With HSE06 on r²SCAN geometries, we obtain for an O atom (bonded to 1 In and 3 Zn; 2.46 Å from the defect) at an O vacancy holding one H (charge +1; as H on metal; the missing O was bonded to 1 Ga and 2 Zn; nearest metals Ga at 1.7 Å, Zn at 1.8 Å, Zn at 2.4 Å, Zn at 3.3 Å and Zn at 3.4 Å) in low-density amorphous InGaZnO4 (5.53 g/cm³) (remark: such values missed their lab check; a learned potential made the glass) a C_Q (e²qQ/h) of ¹⁷O of -3.44 MHz.

Calculations on an O atom (bonded to 1 In, 1 Ga and 1 Zn; 3.07 Å from the defect) at an O vacancy (charge +2; the missing O was bonded to 1 In and 2 Ga; nearest metals Ga at 2.3 Å, In at 2.5 Å, Ga at 2.6 Å, In at 3.1 Å and In at 3.6 Å) in amorphous indium gallium zinc oxide with an atomic ratio of In:Ga:Zn = 2:1:1 with r2SCAN meta-GGA (remark: such values missed their lab check; a learned potential made the glass) yield a C_Q (e²qQ/h) of ¹⁷O of 5.38 MHz and an asymmetry parameter of the nuclear quadrupole interaction of 0.34.